Formula	Symmetry	Theory	Density of states within about 0.4 eV of the Fermi level [states/eV per atom]
InGaAl2N3As	Pm	LAK	0.072